compound; symmetry; functional; formation energy [eV per atom]
MgPtCuIn; F-43m; DFT-PBEsol; -0.4